Computed values

one O2 molecule on suspended graphene containing a double vacancy whose 4 edge atoms are replaced by O, chemisorbed
functional: r2SCAN+rVV10
remark: one such state, which may not be the lowest
COM–sheet midplane separation: 1.64 Å
lateral center-of-mass offset from the defect center: 2.18 Å
θ_tilt of the molecular axis from the sheet normal: 90 degrees
net Bader charge on the molecule: -1.03 e
d_min(O_mol–C_sheet): 1.46 Å
O-O bond distance in the molecule: 1.491 Å